Computed values

Formula	Case	Functional	Remark	Result
clean (100) surface of silicon with p(2×2) ordering of buckled dimers	C atom (in CH3; bonded to 3 H, and to Si of the surface) of reacted AlMe3 (split into C2H6Al (on Si) and CH3 (on Si)), coverage = 0.85/nm2	r2SCAN+rVV10	other products may be lower	C–H bond length 1.09 Å; distance from adsorbate C to the bonded surface Si atom 1.88 Å; vertical offset Δz from the highest non-H atom of the pre-adsorption surface 1.5 Å
gaseous phenol	C atom (bonded to H and 2 C; the 3rd highest in binding energy of 3 such), molecule in vacuo	r2SCAN+rVV10	-	C–H bond length 1.08 Å; bond length d(C-C) 1.39 Å
hydroxylated monoclinic HfO2(-111), with 2.3 terminal OH and 2.3 bridging OH per nm²	C atom (bonded to H and 2 C) of intact adsorbed hexafluoroacetylacetone (enol), coverage 0.76 per nm²	r2SCAN+rVV10	at best metastable, as a reacted form is lower; a bond of the surface opens	C–H bond length 1.08 Å; d_min(C–C) 1.35 Å; max. C-C bond distance 1.51 Å; vertical offset Δz from the highest non-H atom of the pre-adsorption surface 1.3 Å
anatase TiO2(001) hydroxylated to 4.7 terminal OH groups/nm²	C atom (in C5H16NSi, which has no bond to the surface; bonded to 3 H and Si; C-Si 1.86 Å) of reacted SiMe3(NMe2) (turned into C5H16NSi (with H from the slab, with no bond to the surface)), coverage = 0.78/nm2	r2SCAN+rVV10	the real surface's full reconstruction is left out; other products may be lower	C–H bond length 1.09 Å; vertical offset Δz from the highest non-H atom of the pre-adsorption surface 4.7 Å
clean α-Al2O3(0001) slab	C atom (in C4H10AlO; bonded to H, O and 2 C) of reacted AlMe2(OiPr) (split into C4H10AlO (on Al and O) and CH3 (on Al)), coverage = 0.73/nm2	r2SCAN+rVV10	other products may be lower	C–H bond length 1.10 Å; C–O bond length 1.45 Å; bond length d(C-C) 1.52 Å; vertical offset Δz from the highest non-H atom of the pre-adsorption surface 3.1 Å
Ru(0001), with a quarter layer of O in hcp hollows (2×2)	C atom (bonded to 3 H and C; 5.5 Å above the adsorbate-free surface's top heavy atom; one of 3 alike) of intact adsorbed Si(OEt)4, coverage 0.99 per nm²	r2SCAN+rVV10	-	C–H bond length 1.09 Å; bond length d(C-C) 1.51 Å
gaseous isopropylamine (iPrNH2)	C atom (bonded to H, N and 2 C), molecule in vacuo	r2SCAN+rVV10	-	C–H bond length 1.10 Å; C–N bond length 1.47 Å; bond length d(C-C) 1.52 Å
amorphous Si3N4 with 4.3 NH2 and 4.3 NH per nm²	C atom (bonded to H, N and C; one of 2 alike) of intact adsorbed pyridine, coverage 0.86 per nm²	r2SCAN+rVV10	one small patch, and a learned potential made the glass; the surface is metastable, as it has a lower form	C–H bond length 1.08 Å; C–N bond length 1.34 Å; bond length d(C-C) 1.39 Å; vertical offset Δz from the highest non-H atom of the pre-adsorption surface 0.2 Å